DFT results

- Pb2SeTe (P4mm), -0.5% uniaxial strain along [001]: DFT-PBEsol E(ε) − E(0) 0.210 meV/atom, σ_uniaxial (tensile > 0) -0.417 GPa
- LiMg7 (P-6m2), +0.5% biaxial strain in the (0001) plane: CHGNet 0.3.0 (machine-learned potential) E(ε) − E(0) 0.185 meV/atom, average in-plane stress (tensile positive) 0.260 GPa